{"compound": "Ge2N4Sn", "space_group": "#74", "system": "neutral Ge vacancy (6-fold site), 28-atom host supercell", "method": "DFT (PBE)", "mean radial displacement of the defect's first coordination shell (positive outward) [Å]": 0.199, "greatest distance moved by any host atom [Å]": 0.286}
{"compound": "ZnSiN2 (zinc silicon nitride)", "space_group": "#160", "system": "(11-20) face, 7.7 Å slab", "method": "PW91", "ionization potential (IP) [eV]": 5.4}
{"compound": "zinc-blende CuCl", "space_group": "F-43m", "system": "(110) surface, 5.6 Å film", "method": "r²SCAN+D3(BJ)", "E_vac − E_CBM [eV]": 3.7}
{"compound": "wurtzite MgO", "space_group": "P63mc", "system": "(11-20) surface, 5.0 Å film", "method": "revPBE+D3(BJ)", "remark": "doubtful: it includes the strain energy of another functional's geometry", "surface formation energy [J m-2]": 2.0, "expt.": "MgO (Fm-3m): mean surface energy = 1 J/m² (298 K, in vacuum or inert gas)"}